{"compound": "the aqueous cleavage of the Si-N bond of SiF3-NHSiH3 (a cluster model of silicon nitride) by water (helped by H2SO4)", "system": "3 further explicit waters, etchant at 1 mol/L, its parts already together, associative path", "method": "r2SCAN-D4/SMD//B3LYP-D4", "remark": "this method missed its lab check; no saddle was found, so a constrained structure stands in for it", "Gibbs energy of the sixth activated complex (Si-N cleavage) minus the summed Gibbs energies of the isolated reactants at 25 °C [kJ mol⁻¹]": 11.1}